Calculated properties

Crystal; System; Theory; Remark; Result
bare (111) face of copper; reaction Ru(tmm)(CO)3 → Ru(tmm)(CO)2* + CO* (Ru(tmm)(CO)3 = tricarbonyl(trimethylenemethane)ruthenium), supercell area of 0.88 nm²; r2SCAN+rVV10; "this method missed its lab check on barriers; a lower, reacted state exists; an approximate top, which may be no true saddle"; barrier height measured from the adsorbed state 0.12 eV
clean TiN(100) surface; "reaction [C2H3O2]* + Ru(EtCp)(NC4H4) → EtCp* + [C2H3O2]Ru(NC4H4)* (Ru(EtCp)(NC4H4) = (ethylcyclopentadienyl)(pyrrolyl)ruthenium) at a full inhibitor layer of acetic acid (bound by AcOH → C2H3O2* + ½ H2; 5.6 per nm²), supercell area of 1.78 nm²"; rev-vdW-DF2//r2SCAN+rVV10; "not checked against measurements; from a constrained structure, not a true saddle; its electronic state is in doubt"; barrier height measured from the adsorbed state 5.37 eV
wurtzite CoO(0001) with 5.7 bridging OH per nm² (a model of cobalt's native oxide); reaction Mo(C6H6)2 → C12H11Mo* + H* (by C-H scission), 1.40 nm² cell; HSE06-D3(BJ)//r2SCAN+rVV10; "r2SCAN+rVV10 missed its lab check on barriers; a lower path may exist"; barrier height measured from the adsorbed state 2.26 eV
amorphous HfO2 surface bearing 6.7 OH groups per nm²; "reaction C2H5S2* + H* → ethanedithiol at a full inhibitor layer of 1,2-ethanedithiol (bound by ethanedithiol + OH* → C2H5S2* + H2O; 3.3 per nm²), supercell area of 1.19 nm²"; r2SCAN+rVV10; "this method missed its lab check on layers' densities and losses; one patch of a glass that a learned potential made"; "reaction barrier 0.84 eV; heat of reaction at the DFT energy level (ΔE), to adsorbed products 0.65 eV; reaction energy with products at infinite separation 1.84 eV; desorption energy of the gaseous by-product 1.19 eV"